Computed values

With DFT-PBEsol, we obtain for Br grain-boundary diffusion in fcc Rh along the Σ5 (310)[001] symmetric tilt boundary (remark: the same calculation in r2SCAN missed its lab check) a substitutional Br energy relative to the most stable Br site there of 0.00 eV, an energy of the Br_Rh–v_Rh pair above the most favourable Br configuration there of 0.51 eV and a relative energy of the Br interstitial or interstitialcy, referenced to the most stable Br state there of 0.73 eV.